Simulation summary

| crystal | theory | remark | thermochemical threshold E$_{th}$(0 K) [eV] |
|---|---|---|---|
| gas-phase dissociative ionization e⁻ + SiEt3Cl → SiEt3 + Cl⁺ + 2 e⁻ | r²SCAN-D4//ωB97X-D3(BJ) | not checked against measurements | 18.00 |